DFT results

| Crystal | System | Functional | Remark | Initial-state Ga 1s core-level shift (CLS) from the mean Ga binding energy in the defect-free film [eV] | Initial-state chemical shift of the Ga 1s XPS binding energy from the same atom's defect-free value [eV] |
|---|---|---|---|---|---|
| amorphous Ga-Zn-O with Ga:Zn = 5:1 | Ga atom (bonded to 4 O; 3.80 Å from the defect) at an O vacancy holding one H (charge +1; as H on metal; the missing O was bonded to 3 Ga; nearest metals Ga at 1.6 Å, Ga at 1.9 Å, Ga at 3.0 Å, Ga at 3.2 Å and Ga at 3.6 Å) | DFT-r2SCAN | not checked against measurements; a learned potential made the glass; includes a lasting rearrangement of the glass; without the cell's charged background, about 0.2 eV higher per unit of positive charge; with the core hole its sign may differ | -0.12 | -0.47 |
| amorphous InGaZnO<sub>4</sub> generated with a cooling rate of 3 K/ps | Ga atom (bonded to 5 O; 3.75 Å from the defect) at an O vacancy with one H 2.2 Å away (charge -1; as H on metal; the missing O was bonded to 2 Ga and 1 Zn; the metals nearest to the vacant site are Ga at 1.6 Å, Ga at 1.6 Å, Zn at 2.1 Å, Ga at 3.2 Å and Zn at 3.4 Å) | DFT-r2SCAN | not checked against measurements; a learned potential made the glass; metals trap two of the electrons, and in HSE06 such forms are almost never as stable as charge +1; without the cell's charged background, about 0.2 eV higher per unit of positive charge; with the core hole its sign may differ | -0.37 | -0.32 |
| amorphous In-Ga-Zn-O (In:Ga:Zn = 1:4:1) | Ga atom (bonded to 5 O; 3.84 Å from the defect) at an O vacancy (charge +2; the missing O was bonded to 1 In, 2 Ga and 1 Zn; nearest metals In at 2.4 Å, Ga at 2.5 Å, Zn at 2.7 Å, Ga at 2.8 Å and Zn at 3.2 Å) | DFT-r2SCAN | not checked against measurements; a learned potential made the glass; includes a lasting rearrangement of the glass; without the cell's charged background, about 0.2 eV higher per unit of positive charge; with the core hole its sign may differ | -0.11 | -0.13 |
| amorphous In-Ga-O with In:Ga = 1:5 | Ga atom (bonded to 4 O; to 5 O without the defect; 3.02 Å from the defect) at an O vacancy (charge +2; the missing O was bonded to 1 In and 2 Ga; nearest metals Ga at 1.7 Å, Ga at 2.3 Å, In at 2.5 Å, Ga at 3.0 Å and Ga at 3.2 Å) | DFT-r2SCAN | not checked against measurements; a learned potential made the glass; without the cell's charged background, about 0.2 eV higher per unit of positive charge; with the core hole its sign may differ | 0.32 | 0.07 |
| amorphous Ga-Zn-O with Ga:Zn = 2:1 | Ga atom (with a share of the trapped electrons; neighbours O at 1.84, 1.85 and 1.95 Å; nearest metal Ga at 2.43 Å; 1.62 Å from the defect) at an O vacancy (charge 0; the missing O was bonded to 2 Ga and 2 Zn; nearest metals Ga at 1.6 Å, Ga at 1.8 Å, Zn at 2.5 Å, Zn at 2.6 Å and Zn at 2.8 Å) | DFT-r2SCAN | not checked against measurements; a learned potential made the glass; with the core hole its sign may differ | -0.20 | 0.07 |
| amorphous In-Ga-O with In:Ga = 1:1 | Ga atom (bonded to 4 O; 2.51 Å from the defect) at an O vacancy (charge +2; the missing O was bonded to 3 In and 1 Ga; nearest metals In at 2.4 Å, In at 2.4 Å, Ga at 2.5 Å, In at 2.6 Å and Ga at 3.1 Å) | DFT-r2SCAN | not checked against measurements; a learned potential made the glass; includes a lasting rearrangement of the glass; without the cell's charged background, about 0.2 eV higher per unit of positive charge; with the core hole its sign may differ | 0.11 | 0.01 |
| amorphous In-Ga-O with In:Ga = 1:2 | Ga atom (bonded to 4 O; to 5 O without the defect; 2.40 Å from the defect) at an O vacancy (charge 0; the missing O was bonded to 1 In and 2 Ga; nearest metals Ga at 1.5 Å, In at 1.9 Å, Ga at 2.4 Å, In at 3.2 Å and Ga at 3.6 Å) | DFT-r2SCAN | not checked against measurements; a learned potential made the glass; with the core hole its sign may differ | -0.04 | 0.01 |
| amorphous In-Ga-Zn-O (In:Ga:Zn = 10:1:1) | Ga atom (bonded to 4 O; to 5 O without the defect; 2.19 Å from the defect) at an O vacancy with one H 3.3 Å away (charge -1; as H on metal; the missing O was bonded to 2 Ga and 1 Zn; the metals nearest to the vacant site are Ga at 1.6 Å, In at 2.0 Å, Ga at 2.2 Å, Zn at 3.3 Å and In at 3.7 Å) | DFT-r2SCAN | not checked against measurements; a learned potential made the glass; it may ionize in a larger cell; metals trap two of the electrons, and in HSE06 such forms are almost never as stable as charge +1; includes a lasting rearrangement of the glass; without the cell's charged background, about 0.2 eV higher per unit of positive charge; with the core hole its sign may differ | 0.46 | 0.32 |
| amorphous In-Ga-Zn-O (In:Ga:Zn = 2:3:1) | Ga atom (bonded to 5 O; 2.38 Å from the defect) at interstitial H (charge +1; as a hydroxyl; nearest metals Ga at 2.4 Å, Ga at 2.5 Å, In at 2.7 Å, Ga at 2.9 Å and Ga at 3.0 Å) | DFT-r2SCAN | not checked against measurements; a learned potential made the glass; without the cell's charged background, about 0.2 eV higher per unit of positive charge; with the core hole its sign may differ | 0.09 | 0.29 |
| amorphous Ga2O3 | Ga atom (bonded to 5 O; 3.23 Å from the defect) at interstitial H (charge +1; as a hydroxyl; nearest metals Ga at 2.4 Å, Ga at 2.5 Å, Ga at 3.0 Å, Ga at 3.1 Å and Ga at 3.2 Å) | DFT-r2SCAN | not checked against measurements; a learned potential made the glass; without the cell's charged background, about 0.2 eV higher per unit of positive charge; with the core hole its sign may differ | 0.40 | 0.03 |
| amorphous Ga-Zn-O with Ga:Zn = 1:1 | Ga atom (bonded to 4 O; 3.33 Å from the defect) at an O vacancy holding one H (charge +1; as H on metal; the missing O was bonded to 2 Ga and 1 Zn; nearest metals Zn at 1.9 Å, Ga at 2.0 Å, Ga at 3.1 Å, Zn at 3.3 Å and Zn at 3.5 Å) | DFT-r2SCAN | not checked against measurements; a learned potential made the glass; without the cell's charged background, about 0.2 eV higher per unit of positive charge; with the core hole its sign may differ | 0.15 | 0.09 |
| amorphous In-Ga-O with In:Ga = 2:1 | Ga atom (with a share of the trapped electrons; neighbours O at 1.96, 2.00, 2.02 and 2.02 Å; nearest metal In at 2.77 Å; 1.91 Å from the defect) at an O vacancy holding one H (charge -1; as H on metal; the missing O was bonded to 1 In and 2 Ga; nearest metals In at 1.7 Å, Ga at 1.9 Å, Ga at 2.4 Å, In at 3.2 Å and Ga at 3.4 Å) | DFT-r2SCAN | not checked against measurements; a learned potential made the glass; it may ionize in a larger cell; metals trap two of the electrons, and in HSE06 such forms are almost never as stable as charge +1; without the cell's charged background, about 0.2 eV higher per unit of positive charge; with the core hole its sign may differ | -0.12 | -0.17 |
| amorphous In-Ga-Zn-O (In:Ga:Zn = 1:2:1) | Ga atom (bonded to 5 O; 3.12 Å from the defect) at interstitial H (charge +1; as a hydroxyl; nearest metals Ga at 2.5 Å, In at 2.7 Å, In at 3.0 Å, Zn at 3.0 Å and Ga at 3.1 Å) | DFT-r2SCAN | not checked against measurements; a learned potential made the glass; without the cell's charged background, about 0.2 eV higher per unit of positive charge; with the core hole its sign may differ | 0.07 | 0.16 |